First-principles data

* H2O on C-type (bixbyite) Y2O3(111) after fluorination to 3.1 bridging F per square nanometre, molecular adsorption, coverage 0.52 nm⁻²: rev-vdW-DF2//r2SCAN+rVV10 (remark: not checked against measurements) ΔE_ads (negative means binding) -1.01 eV
* gaseous Si(vinyl)2, name: divinylsilicon: ωB97X-D3(BJ) ZPE 2.314 eV
* surface reaction cyclo[C(CC)CCC(CH)CHCH](ads) → cyclo[C(C)CCC(CC)CHCH](ads) + H(ads) on Ru(10-15): harmonic transition-state theory on optB88-vdW//rev-vdW-DF2 (remark: the same calculation in rev-vdW-DF2 missed its lab check on barriers) log10 of the forward rate coefficient in s⁻¹ at 200 °C 4.9, log10 of the forward rate coefficient in s⁻¹ at 300 °C 6.4, log10 of the forward rate coefficient in s⁻¹ at 400 °C 7.4, log10 of the reverse rate constant in s⁻¹ at 300 °C, per site at unit coverages 7.0
* bare cubic TaN(100), distorted, etch step *NH + HCl(g) → Cl (on 1 Ta) + *NH-H (HCl splitting its H-Cl bond; once the site has reacted with 1 HCl), 1.54 nm² slab cell: rev-vdW-DF2//r2SCAN+rVV10 (remark: not checked against measurements; its electronic state is in doubt; the ideal slab's distortion is peculiar to this cell) adsorption energy before reaction (negative if bound) -0.28 eV, reaction energy relative to the separated reactants -2.15 eV
* dried a-SiO2 with strained, exposed Si atoms and 1.4 free OH groups per nm², Si atom (bonded to 3 C and N) of intact adsorbed trimethyl(pyrrolidino)silane, adsorbed at an areal density of 0.69/nm²: r2SCAN ΔSCF on r2SCAN+rVV10 geometries (remark: not checked against measurements; one small patch, and a learned potential made the glass; the surface is metastable, as it has a lower form) core-level Si 2p3/2 binding-energy shift (relative to Si bonded to N and 3 C in gaseous SiMe3(NC4H8)) 1.53 eV, initial-state part of the Si 2p3/2 shift (relative to Si bonded to N and 3 C in gaseous SiMe3(NC4H8)) 2.23 eV, final-state (screening) part of the Si 2p3/2 shift (relative to Si bonded to N and 3 C in gaseous SiMe3(NC4H8)) -0.70 eV
* Al_Mo defect at a depth of 4.6 Å in Mo/Si-terminated tetragonal MoSi2(110): rev-vdW-DF2 height of the aluminum atom over the uppermost atoms of the pristine surface -4.41 Å, off-center displacement of Al 0.15 Å, nearest-neighbor Al–Si distance 2.66 Å, nearest-neighbor Al–Mo distance 3.07 Å, q_Bader(Al) 1.72 e, greatest distance moved by a host atom 0.17 Å
* ethylenediamine-promoted aqueous Si-Si hydrolysis in Si(SiH3)F2-SiH3 (Si cluster model), associative pathway, 3 additional explicit waters, etchant concentration 1 mol/L: ωB97M-V/SMD//B3LYP-D4 (remark: this method missed its lab check) electronic complexation energy (reactant complex minus separated reactants) -37.4 kJ/mol, electronic energy of the first transition state (Si–O bond formation with hydrogen transfer) with respect to the isolated reactants -23.4 kJ/mol, first-intermediate (adduct) electronic energy relative to the free reactants -105.9 kJ/mol, ΔE(TS2, H transfer) relative to separated reactants -79.3 kJ/mol, electronic energy of the second intermediate (adduct) relative to the isolated reactants -74.7 kJ/mol, electronic energy of the third transition state relative to the separated reactants (Si-Si breaks) -62.5 kJ/mol
* polar orthorhombic (Pca21) Hf0.5Zr0.5O2 with Ga on 6.25% of the cation sites and compensating vacancies on 1.56% of the O sites, (001) epitaxial film, -2% biaxial strain, alloy modeled by one Hf15Zr15Ga2O63 SQS, polarization reversal of 32 formula units along the lowest path found without constraints: GGA-PBEsol (remark: not checked against measurements; the path passes a structure below both polar states) transition-state energy for polarization switching, relative to the initial polar state 30.1 meV per formula unit
* tetragonal (P42/nmc) ZrO2 with In on 6.25% of the cation sites and compensating vacancies on 1.56% of the O sites, stress-free, one quasi-random Zr30In2O63 cell: GGA-PBEsol (remark: the same calculation in r2SCAN+rVV10 missed its lab check) ⟨ε^S⟩, static relative permittivity 50.3, smallest eigenvalue of the static ε_r tensor at zero strain change 20.7, ε_2^S (static, ε_1^S ≤ ε_2^S ≤ ε_3^S, principal values) 62.8, largest principal static ε_r at constant strain 67.3
* gas-phase dissociative ionization e⁻ + Ta(NtBu)(NEt2) → Ta(NEt2) + NtBu⁺ (rearranged) + 2 e⁻: r2SCAN-D4//ωB97X-D3(BJ) (remark: not checked against measurements) 0 K thermochemical threshold energy 11.71 eV
* the reaction cyclo[C(CH3)(O)CHCHCHCH]* → CH3C(O)CHCHCHCH* on Rh(211): r2SCAN+rVV10//rev-vdW-DF2 (remark: the same calculation in rev-vdW-DF2 missed its lab check; the slab's lower magnetic state isn't used) energy barrier for the surface reaction from the adsorbed initial state 0.77 eV
* TlMo6S8 (R-3, No. 148), r2SCAN-relaxed structure: LAK resistivity–mean free path product for transport along a, constant-λ approximation 39.7 ×10⁻¹⁶ Ω m², resistivity–mean free path product for transport along c, constant-λ approximation 39.9 ×10⁻¹⁶ Ω m², ρ_0λ from the directionally averaged conductivity in the constant-mean-free-path approximation 39.8 ×10⁻¹⁶ Ω m²
* AlH3F on Al-terminated Al3Ta(110): rev-vdW-DF2 (remark: some starts fell apart, so it may be short-lived) minimum bond length from adsorbed-species aluminum to surface tantalum 2.72 Å, shortest bond from adsorbate Al to surface Al 2.73 Å, minimum bond length from adsorbed-species fluorine to surface aluminum 1.91 Å, minimum bond length from adsorbed-species hydrogen to surface aluminum 1.81 Å, internal Al-F bond length of the adsorbate 1.88 Å, d_max(Al-H) within the adsorbate 1.82 Å
* AlH2(MeCp) adsorbed on Al/Sc-terminated Al3Sc(111): optB88-vdW//rev-vdW-DF2 (remark: the same calculation in rev-vdW-DF2 missed its lab check on binding energies; some starts fell apart, so it may be short-lived) harmonic free energy of adsorption at 10 Pa and 200 °C -0.42 eV, harmonic free energy of adsorption at 10 Pa and 300 °C -0.13 eV, harmonic free energy of adsorption at 10 Pa and 400 °C 0.14 eV
* amorphous InGaZnO4, Zn atom (bonded to 4 O at 1.94 to 2.07 Å), defect-free, quenched sample 5: LAK on r2SCAN geometries (remark: such values missed their lab check; a learned potential made the glass) ⁶⁷Zn NQCC (C_Q) 19.4 MHz
* GaAs (F-43m) with Ge on 6.25% of the As sites (1.4×10²¹ cm⁻³), periodic array of neutral dopants, at the undoped r2SCAN lattice, no spin-orbit coupling: r²SCAN (remark: the same calculation in HSE06 missed its lab check) calculated ΔE_g on doping (host-like band edges) -0.051 eV